Computed values

reaction Al(CH3CH(CH2)CH3)(CH3O)* → Al(CH3CH(CH2)CH3)* + CH3O* on Al-terminated D023-ZrAl3(110) by RPBE//rev-vdW-DF2 -> activation barrier from the adsorbed reactant 0.64 eV
the reaction NH3* → NH2* + H* on Sc/Si-terminated ScSi(010) (axes c < a < b) by RPBE//rev-vdW-DF2 -> activation barrier from the adsorbed reactant 1.13 eV, energy of the transition state relative to the gas-phase reactant 0.49 eV
elementary step CH2CHCCH* + * → CHCHCCH* + H* on Ir(100) by optB88-vdW//rev-vdW-DF2 (remark: the same calculation in rev-vdW-DF2 missed its lab check) -> activation barrier from the adsorbed reactant 0.38 eV, energy of the transition state relative to the gas-phase reactant -3.91 eV
reaction Ru(CH2CHCH2)2(cod)* → Ru(cyclo[CCH2CH2CHCHCH2CH2CH])(CH2CHCH2)2* + H* on Ru(0001) precovered with 10.1 H per nm², 1.59 nm² cell, cod: 1,5-cyclooctadiene by rev-vdW-DF2 (remark: this method missed its lab check on clean surfaces' barriers; the search may have missed a lower arrangement of the layer) -> activation barrier from the adsorbed reactant 1.19 eV, energy of the transition state less that on the clean surface, both relative to the gas 0.70 eV